DFT results

monoclinic HgAgSbSe2 (P2_1/m, monoclinic) was studied in r2SCAN meta-GGA (remark: doubtful: it relaxed to a cell whose proportions differ from the given one's by over 8%), where its formation energy equals -0.10 eV/atom. Within r2SCAN meta-GGA, hexagonal GaRhZr (P-62m, hexagonal) is found to have a volume of 16.9 Å³/atom. Within DFT (PBEsol), Al3GaN3P (Cm) is found to have a formation energy of -0.89 eV/atom. Within HSE06 hybrid DFT, trigonal AlGaAs2 (P3m1, trigonal) is found to have a calculated smallest direct gap of 1.622 eV and a hole mass (harmonic mean over directions) of 0.224 m_e. tetragonal tellurium dioxide (P4_2/mbc, tetragonal) was studied in HSE06+BSE, where its reflectance at 589 nm equals 16.15 % and its refractive index at 589 nm equals 2.344. Measurements on TeO2 (phase not stated) find a refractive index of 2.26 (at 633 nm, circularly polarised light). Within DFT-LDA, rhombohedral ZnCd3Se4 (R3m, rhombohedral) is found to have an elastic constant C13 of 50.82 GPa, an elastic constant C33 of 103.8 GPa, an elastic constant C44 of 12.12 GPa, a Poisson's ratio (Hill average) of 0.393, a longitudinal speed of sound in a polycrystal of 3.852 km/s and a transverse speed of sound in a polycrystal of 1.617 km/s. orthorhombic Al4Pt2W2Nb (C222, orthorhombic) was studied in PBEsol+DMFT, where its calculated band gap equals 0.00 eV. tetragonal magnesium scandium selenide (P-42m, tetragonal) was studied in HSE06 hybrid DFT, where its formation energy equals -1.57 eV/atom. cubic Rh2Eu (Fd-3m, cubic) (-3.6% biaxial strain in the (001) plane, other dimensions held) was studied in PBEsol+SOC, where its density of states within about 0.2 eV of the Fermi level equals 2.255 states/eV per atom, its largest spin moment on one atom equals 6.343 μB and its largest orbital moment on one atom, in size equals 0.645 μB. rhombohedral NiBaTe2O8 (R-3, rhombohedral) (spins parallel) was studied in r2SCAN meta-GGA, where its net magnetic moment equals 0.17 μB/atom. Within r2SCAN meta-GGA, trigonal B4Al2PSb5 (P3m1, trigonal) is found to have a calculated band gap of 0.00 eV. TiIr (Pmma) was studied in r2SCAN meta-GGA, where its density equals 13.39 g/cm³, its mean distance to the nearest neighbour equals 2.636 Å, its lattice constant a equals 13.42 Å, its lattice constant b equals 2.941 Å, its lattice constant c equals 4.525 Å and its mean distance from the Ti site to its 12 nearest neighbours equals 2.794 Å. Within r2SCAN meta-GGA, orthorhombic PdZrSi (Pnma, orthorhombic) is found to have a volume of 16.4 Å³/atom. Within r2SCAN meta-GGA, orthorhombic Ta3B4 (Immm, orthorhombic) is found to have a longest distance from Ta to its first shell of neighbours of 2.546 Å. Within HSE06+D3, PbH4 (C2/c) (at 1 GPa) is found to have a volume of 14.2 Å³/atom. La2Pd2In (P4/mbm) was studied in DFT (PBEsol), where its elastic constant C33 equals 110.0 GPa, its elastic constant C44 equals 38.70 GPa, its Poisson's ratio (Hill average) equals 0.335, its longitudinal speed of sound in a polycrystal equals 3.771 km/s, its transverse speed of sound in a polycrystal equals 1.877 km/s and its elastic Debye temperature equals 217.8 K.